{"compound": "otherwise H-terminated Si(001)-2×1", "system": "band of the umbrella of SiH3 bonded to C (one mode per cell) at the reacting site after the step Si2H6(g) → SiH3* + SiH3* (at the two atoms of one dimer (bare Si and bare C)), supercell cross-section 2.4 nm²", "method": "PBEsol", "remark": "not checked against measurements; the product may have lower forms; rough, from few k-points", "per-cell infrared absorption intensity summed over x and y in the surface plane [km/mol]": 42}
{"compound": "anatase TiO2", "space_group": "I41/amd", "system": "Cr on Ti's site, net spin 2 μB at charge +2 and 1 μB at charge +1", "method": "r²SCAN", "remark": "the same atoms are lower as another defect; the spin is unsure; the host also self-traps holes; such energies were too low in their lab check", "vertical excitation energy from the VBM to the defect level, initial charge state +2 [eV]": 1.08}
{"compound": "a-HfO2 (6.7 OH/nm²)", "system": "Cl atom (in Cl5W; bonded to W; Cl-W 2.27 Å; one of 3 alike) of reacted WCl6 (split into Cl5W (on Hf and O) and Cl (on Hf)), surface coverage 0.84 nm⁻²", "method": "r2SCAN ΔSCF on r2SCAN+rVV10 geometries", "remark": "its lab check passed, but had no case like this; one small patch, and a learned potential made the glass; other products may be lower; less sure, as electrons probably drifted into a level that the hole pulls down", "Cl 2p3/2 BE (vs. E_vac of the adsorbate-free surface, one-point calibration to experiment) [eV]": 204.21}
{"compound": "a shorted capacitor of wurtzite Al0.67Sc0.33N (0001) on Pt(111) and under Au(111)", "system": "8 cation planes thick, ordered alloy with zigzag chains of the rarer cation, fcc Pt and fcc Au strained to fit the film, abrupt single-domain model, polarized toward the top interface", "method": "LDA on r2SCAN+rVV10 geometries", "remark": "the same calculation in HSE06 missed its lab check", "φBn at the interface where P points from the electrode into the film [eV]": 1.42, "electron SBH at the interface on the head side of the polarization vector [eV]": 1.13, "hole injection barrier at the electrode from which the polarization points away [eV]": 1.22, "φBp at the interface where P points from the film into the electrode [eV]": 1.50}
{"compound": "Mn-doped Σ9 (114)[1-10] symmetric tilt grain boundary in fcc Rh", "system": "substitutional at Rh site, 3.26 solute atoms/nm²", "method": "LDA + Landauer transport", "remark": "the same calculation in r2SCAN missed its lab check on pure metals' clean boundaries; what a magnetic solute adds depends strongly on the functional; may not be converged", "solute contribution to the specific grain boundary resistance [fΩ m²]": 0.129, "ASR (area-specific resistance) [fΩ m²]": 0.547, "mean electron reflectivity [%]": 56.3, "Landauer conductance per unit cross-sectional area [×10¹⁵ S/m²]": 1.030}
{"compound": "SiH3SiH2SiH2* → SiH2SiH2* + SiH3* on the Ni/Si-terminated NiSi(010) surface (b < a < c)", "method": "rev-vdW-DF2", "remark": "not checked against measurements; an adsorbate has partly split; a pose with a barely broken bond is lower", "ΔrE for separately adsorbed species [eV]": -0.29}
{"compound": "pristine m-ZrO2(-111) surface", "system": "band of the antisymmetric C-H stretch of CH3 bonded to N (the higher in wavenumber of 2 such; one mode per cell) at the reacting site after the step SiMe3(NMe2) → SiMe3* + NMe2*, supercell cross-section 1.3 nm²", "method": "rev-vdW-DF2", "remark": "not checked against measurements; the product may have lower forms", "out-of-plane IR intensity per cell [km/mol]": 3.2}
{"compound": "the reaction Ru(acac)2(CO)2* → Ru(acac)(CO)2* + acac* on Ru(10-15) precovered with 8.9 H per nm²", "system": "1.69 nm² cell, acac: acetylacetonate", "method": "harmonic transition-state theory on r2SCAN+rVV10//rev-vdW-DF2", "remark": "the same calculation in rev-vdW-DF2 missed its lab check on clean surfaces' barriers; the barrier may be too high, as the path starts above the reactants' lowest state; DFT didn't follow the whole path; may be too fast, as any rise to the separated fragments isn't counted", "log10 of the forward rate constant in s⁻¹ at 200 °C": 7.6, "log10 of the forward rate constant in s⁻¹ at 300 °C": 8.5, "log10 of the forward rate constant in s⁻¹ at 400 °C": 9.1}
{"compound": "Si substituting for Mo at the (211) twin boundary in C11b MoSi2", "system": "one antisite atom per 0.85 nm²", "method": "r²SCAN", "remark": "not checked against measurements", "surface segregation energy E_seg^surf relative to the antisite in bulk MoSi2, antisite at its most stable site on either fracture surface (negative if bound) [eV]": -4.54}
{"compound": "reaction Ir(EtCp)(chd)(g) + 7/2 N2H4(g) → Ir(s) + C6H6(g) + 7 HCN(g) + 9 H2(g)", "system": "chd: 1,3-cyclohexadiene", "method": "ωB97M-V with measured sublimation enthalpies", "remark": "this method missed its lab check", "ΔH_rxn(298 K) [eV]": 5.92}
{"compound": "inward diffusion of F at the Si-terminated Mo3Si(110) surface", "system": "the most weakly bound atom of an adsorbed layer of 10.3 F atoms/nm² (7 per cell), with the others left on the surface, from its most stable site up to 2.15 Å deep to that 2.15 to 4.3 Å deep", "method": "BEEF-vdW + harmonic transition-state theory on rescaled rev-vdW-DF2 geometries and vibrations", "remark": "not checked against measurements", "common logarithm of the first-order rate constant (s⁻¹) at 200 °C": 12.7, "common logarithm of the first-order rate constant (s⁻¹) at 300 °C": 12.7, "common logarithm of the first-order rate constant (s⁻¹) at 400 °C": 12.8}
{"compound": "gas-phase silylation Cu(acac)2 + SiHCl3 → Cu(SiCl3)(acac) + Hacac", "system": "Hacac: acetylacetone (enol), acac: acetylacetonate", "method": "transition-state theory with Eckart tunneling on r2SCAN-D4//ωB97X-D3(BJ)", "remark": "not checked against measurements", "log10 rate constant (cm3 molecule-1 s-1, 100 °C, high-P limit)": -29.4, "log10 rate constant (cm3 molecule-1 s-1, 200 °C, high-P limit)": -26.3, "log10 rate constant (cm3 molecule-1 s-1, 300 °C, high-P limit)": -24.3, "log10 rate constant (cm3 molecule-1 s-1, 400 °C, high-P limit)": -22.9}
{"compound": "magnesium oxide", "system": "Sc_Mg center, spin magnetic moments of 0 and 1 μB in charge states +1 and 0, respectively", "method": "DD-r2SCAN", "remark": "such values missed their lab check", "vertical photoionization energy for electron emission from charge state 0 [eV]": 2.67, "Eem^vert (h⁺ capture, initial q = 0) [eV]": 5.95}
{"compound": "aluminum nitride", "system": "nearest-neighbor Mg_Al–Mg_Al pair, charge 0, spin 1, about Cs symmetry, nucleus: Al with 4 N at 1.87 to 1.91 Å, 2.93 Å from the atom with the most spin", "method": "HSE06", "remark": "the isotropic part lacks core polarization", "principal ²⁷Al hyperfine coupling of smallest magnitude [MHz]": -10.0, "principal ²⁷Al hyperfine coupling of second-largest magnitude [MHz]": -11.6, "largest-magnitude principal component of A(²⁷Al) [MHz]": -11.7}
{"compound": "AlAs (110) surface, otherwise clean", "system": "reaction H2(g) + Cl* → H* + HCl(g) (exchange with a surface group; the molecule's H atom bonds to the surface group's Cl atom, and the rest of the molecule stays on the surface) at a surface Al atom, H adsorbed on a neighbouring As atom, 1.36 nm² slab cell", "method": "RPBE//r2SCAN+rVV10", "remark": "not checked against measurements; the products lie above the transition state; the saddle covers only part of the step", "activation barrier relative to the adsorbed state [eV]": 0.79, "apparent barrier referenced to separated reactants [eV]": 0.84, "maximum uphill energy along the full pathway through desorption, from any state to any later one [eV]": 1.31}
{"compound": "the gas-phase dissociative ionization e⁻ + VH(NHMe)3 → VH(NHMe)2⁺ + NHMe + 2 e⁻", "method": "CCSD(T)//ωB97X-D3(BJ)", "remark": "not checked against measurements; some of this molecule's thresholds have a large triples correction", "thermochemical threshold at 0 K [eV]": 10.14}
{"compound": "Si dangling bond backed by three C near the nitrided SiO2/4H-SiC interface on the polar faces", "system": "0.7 Å into the 4H-SiC from interface 1, the Si face, (0001), of 4H-SiC against nitrided SiO2, total charge 0, reaction: Si-H + HF → Si-F + H2", "method": "r²SCAN", "remark": "one path at one site in one model; the products have a lower arrangement; not checked against measurements", "final-state energy EFS measured from the neutral passivated site and gas-phase HF at infinite separation [eV]": -1.08}
{"compound": "elementary step Si3H8(ads) → SiH3SiH2SiH2(ads) + H(ads) on CsCl-structured RuSi(110) terminated by both Ru and Si, at CO precoverage of 6.2 nm⁻²", "system": "cell cross-section 0.97 nm^2", "method": "harmonic transition-state theory on RPBE//rev-vdW-DF2", "remark": "it may split as it lands; the reactant is unbound in this method, so this means little", "log10 of the forward rate constant in s⁻¹ at 200 °C": 6.1, "log10 of the forward rate constant in s⁻¹ at 300 °C": 7.3, "log10 of the forward rate constant in s⁻¹ at 400 °C": 8.1}
{"compound": "H transfer to the surface (SiH4* → SiH3* + H*) on the Si-terminated TaSi2(10-12) slab with a preadsorbed I layer of 6.5 atoms nm⁻²", "system": "cell cross-section 1.53 nm^2", "method": "harmonic transition-state theory on RPBE//rev-vdW-DF2", "remark": "the surface itself rearranges; an adsorbed state may be short-lived; the barrier may be far too high, as the path may not begin at the reactant's lowest pose; the layer rearranges into a higher form than its reference, and a lower one may exist; the search may have missed a lower arrangement of the layer; getting through the layer probably has a higher barrier", "log10 of the forward rate constant in s⁻¹ at 200 °C": -8.1, "log10 of the forward rate constant in s⁻¹ at 300 °C": -5.0, "log10 of the forward rate constant in s⁻¹ at 400 °C": -2.7}
{"compound": "gallium nitride", "system": "nearest-neighbor V_N–P_N pair, net magnetization 0 μB (q = +1), 1 μB (q = 0), metastable geometry for q = +1", "method": "HISS + one-dimensional multiphonon theory with HSE06 coupling", "remark": "from an extrapolated curve; other routes probably dominate; such values missed their lab check badly, and real capture can be far faster", "electron capture cross section by direct multiphonon emission at 300 K for the defect in charge state +1 [cm²]": 2.1e-14}
{"compound": "(110) surface of GaAs with one OH group bonded to each outermost gallium and one hydrogen atom to each outermost arsenic", "system": "band of the Mo-O stretch of O bonded to Ga and Mo (mixed with the Ga-O stretch of O bonded to Ga and Mo; one mode per cell) at the reacting site after the step O-H* + MoO2Cl2 → O-MoO2Cl* + HCl, supercell cross-section 1.4 nm²", "method": "PBEsol", "remark": "not checked against measurements; the product may have lower forms; rough, from few k-points", "per-cell infrared absorption intensity summed over x and y in the surface plane [km/mol]": 180}
{"compound": "the reactant complex of the gas-phase abstraction Ru(cymene)(chd) + CH3 → Ru(cyclo[C(CH(CH2)(CH3))CHCHC(CH3)CHCH])(chd) + CH4", "system": "doublet; chd: 1,3-cyclohexadiene, cymene: p-cymene", "method": "ωB97X-D3(BJ)", "entropy minus the summed entropies of the isolated reactants, all at 1 bar and 298 K [J/(mol K)]": -101.7, "net Hirshfeld charge on the first reactant moiety [e]": 0.00, "net unpaired spin population on the atoms from the first reactant": 0.02}
{"compound": "the reactant complex of the gas-phase oxygen transfer RuH2(PF3)3 + N2O → RuH2(O)(PF3)3 + N2", "system": "singlet", "method": "PBE0-D3(BJ)//ωB97X-D3(BJ)", "remark": "not checked against measurements", "ΔH(298 K) relative to separated reactants [kJ mol⁻¹]": -75.7}
{"compound": "the sublimation 1/2 Ga2(C5H4N)2(Me)4(s) → GaC7H10N(g) (C5H4N has SMILES [c-]1ccccn1)", "system": "molecular crystal, space group C2/c, 4 formula units per primitive cell, an ordered model of a disordered crystal", "method": "r2SCAN-D4//rev-vdW-DF2", "remark": "the same calculation in rev-vdW-DF2 missed its lab check on differences between like compounds", "electronic sublimation energy (no vibrational corrections) [kJ mol⁻¹]": 172.4, "ΔH_subl at T = 298 K [kJ mol⁻¹]": 164.3}
{"compound": "F on O's site in amorphous Ga-Zn oxide (Ga:Zn = 1:1)", "system": "at an O site originally bonded to Ga at 1.88 Å, Ga at 1.88 Å, Ga at 1.97 Å", "method": "DD-PBE0", "remark": "a learned potential made the glass; not checked against measurements; one site in one model", "Fermi level, counted upwards from the conduction band minimum, at which the ion takes two electrons and parts into a neutral O vacancy and a distant ion (charge +1) [eV]": -0.50}
{"compound": "bare Pt(111) slab", "system": "C atom (in CH3; bonded to 3 H, and to Pt of the surface) of the adsorbed product of the step AlMe2(OiPr) → AlMe(OiPr)* + Me*, surface coverage 0.94 nm⁻²", "method": "r2SCAN ΔSCF on r2SCAN+rVV10 geometries", "remark": "its lab check passed, but had no case like this; the program warned about the relaxation's electronic state; the product may have lower forms", "BE(C 1s) relative to the Fermi edge with single-line experimental calibration [eV]": 282.87}
{"compound": "gaseous Ga(NHMe)3", "system": "name: tris(methylamido)gallium", "method": "binary-encounter-Bethe (BEB) theory on G0W0 levels//ωB97X-D3(BJ)", "remark": "not checked against measurements", "total electron-impact ionization cross section at 10 eV [Å²]": 0.559, "total electron-impact ionization cross section at 12 eV [Å²]": 1.51, "total electron-impact ionization cross section at 15 eV [Å²]": 3.40, "total electron-impact ionization cross section at 20 eV [Å²]": 7.75, "total electron-impact ionization cross section at 30 eV [Å²]": 14.0, "total electron-impact ionization cross section at 50 eV [Å²]": 19.2}
{"compound": "2H-molybdenum disulphide", "system": "nearest-neighbor Se_S–N_S pair, 2H polytype, at the measured lattice, charge 0, C1 symmetry, atom: the defect's N, with 3 Mo as neighbours", "method": "r²SCAN", "Einstein wavenumber ν̃_E in the stiffest direction with the remaining atoms held fixed [1/cm]": 567, "Einstein-oscillator wavenumber ν̃_E for one atom vibrating along its second-stiffest axis in an otherwise rigid lattice [1/cm]": 547, "Einstein wavenumber along the softest principal axis (all other atoms fixed) [1/cm]": 541}
{"compound": "a 5-layer stack of WS2 in AbA BcB CaC BcB CaC stacking", "system": "sites lettered from the bottom, anions in capitals", "method": "rev-vdW-DF2", "remark": "not checked against measurements; this method probably binds layers somewhat too strongly", "interlayer adhesion energy per interface [meV/Å^2]": 22.54}
{"compound": "silicon carbide", "space_group": "F-43m, No. 216", "system": "Ga_Si at the Si core of the 30° Shockley partial dislocation, Burgers vector 1/6⟨112⟩, line along ⟨110⟩, glide plane (111), core structure: glide set, with its core atoms paired along the line, one defect per 12.3 Å of line", "method": "HSE06 on r2SCAN geometries", "remark": "the same calculation in r2SCAN missed its lab check in Si", "dislocation binding energy for a Fermi level 0.77 eV above the valence band maximum, positive if attractive [eV]": 1.91, "dislocation binding energy for a Fermi level 2.23 eV above the valence band maximum, positive if attractive [eV]": 0.44}
{"compound": "oxygen interstitial close to the amorphous SiO2/amorphous InGaZnO4 interface", "system": "in the amorphous InGaZnO4 layer, 5.7 Å away from interface 1, +2 state bound to 1 In + 1 O + 1 Zn, -2 state to 2 Ga + 1 In + 1 Zn", "method": "r²SCAN", "remark": "one site in one model; a metastable level in HSE06; the glass itself may hold the carrier; the defect moves or rebonds away from this site; the same calculation in HSE06 missed its lab check", "0/-1 trap level above the valence band edge of amorphous InGaZnO4 [eV]": 1.28}
{"compound": "clean θ-TaN(0001) (Ta-terminated)", "system": "ordered monolayer of the thiol C10H5F17S (R-SH → RS* + ½ H2, R = 1H,1H,2H,2H-perfluorodecyl), grafting density 3.36 molecules/nm², 1 per simulation cell", "method": "rev-vdW-DF2", "remark": "this kind of calculation missed its lab check; such changes were mostly too negative", "work function shift relative to the uncoated surface [eV]": -0.60}